According to r2SCAN, Pd3Au5 [Cmmm] has a density of states within about 0.4 eV of the Fermi level of 0.521 states/eV per atom. According to vdW-DF3-opt1, Zn substituting for Mo (site 1 of 2) in hexagonal MoN (molybdenum mononitride) [#194] (1 in 16) has a density of states within about 0.4 eV of the Fermi level of 0.379 states/eV per atom. At the r2SCAN+SOC level, orthorhombic MgZnSn [#36] (remark: doubtful) shows a density of states within about 0.4 eV of the Fermi level of 0.212 states/eV per atom. According to HSE06, tetragonal HfRh4Zn2Si [#123] has a density of states within about 0.4 eV of the Fermi level of 0.181 states/eV per atom. According to MS-PBEl, Nb substituting for Ta in cubic HfTaFe4 [#216] (25% Nb) has a density of states within about 0.4 eV of the Fermi level of 0.768 states/eV per atom, a spin polarisation near the Fermi level of -21.78 %, a net spin moment of the cell of 26.45 μB and a largest spin moment on one atom of 1.995 μB. According to HSE06, Pt substituting for Pd in cubic PdAgZn2 [#225] (1 in 8) has a density of states within about 0.4 eV of the Fermi level of 0.260 states/eV per atom. According to vdW-DF-C09, hexagonal HfRe2 [#194] has a density of states within about 0.4 eV of the Fermi level of 0.865 states/eV per atom. At the r2SCAN level, Ni substituting for vanadium in orthorhombic MgVGaO4 [#74] (1 in 4) (remark: doubtful: the cells may differ in a second way, such as a distortion that only some of them made, so their differences needn't come from the stated change) shows a density of states within about 0.4 eV of the Fermi level of 0.143 states/eV per atom. At the HSE06 level, a neutral O interstitial in Ta2Rh3 [Fdd2] (30-atom cell) shows a density of states within about 0.4 eV of the Fermi level of 0.423 states/eV per atom. According to r2SCAN, Ga substituting for B (6-fold site) in hexagonal Ta7Ru6B8 [#175] (1 in 16) has a density of states within about 0.4 eV of the Fermi level of 0.407 states/eV per atom. At the HSE06 level, Al substituting for Ge (next to 2 C and 2 Ge) in Ge4SiC [I-4m2] (1 in 20) shows a density of states within about 0.4 eV of the Fermi level of 0.103 states/eV per atom. At the PBEsol level, tetragonal La3W2N6 [#139] shows a density of states within about 0.4 eV of the Fermi level of 0.353 states/eV per atom.